DFT results

Cd2MgF6 (P-31m) | PBEsol | static dielectric constant κ 7.2
SiGe5P8 (Cc) | PBEsol | formation energy from the elements 0.12 eV/atom
SnCa3 (Pm-3m) | HISS | volume per atom 31.8 Å³/atom
Cr3Si-type NiV3 | r2SCAN | N(E) within ~0.2 eV of EF 1.388 states/eV per atom